Calculated properties

| crystal | symmetry | functional | energy of formation [eV/atom] |
|---|---|---|---|
| triclinic C₂F₅Si | P1̄, triclinic | r2SCAN+rVV10 | -2.39 |